Computed values

Calculations on GeHfO4 (space group P21/c) with revPBE yield a conduction-band effective mass of 0.41 mₑ.
Calculations on CaGe2O5 (space group P-1) (+3% uniaxial strain along [010], other dimensions held) with revPBE+D3(BJ) yield a conduction-band effective mass of 0.33 mₑ.